{"formula": "Zr20AlSn11", "sg": "Amm2", "xc": "SCAN+rVV10", "density of states within about 0.4 eV of the Fermi level [states/eV per atom]": 0.581}
{"formula": "(100)-oriented Hf₅C₄N surface", "sg": "C2/m, #12", "case": "14.1 Å film", "xc": "PET-MAD-S 1.6 (machine-learned potential)", "surface energy [J/m²]": 4.28}